First-principles data

When B1 NaCl is calculated with HSE, the E_f is -1.94 eV per atom. In experiments on NaCl (Fm-3m), the formation enthalpy is -411 kJ/mol (298 K, bomb calorimetry).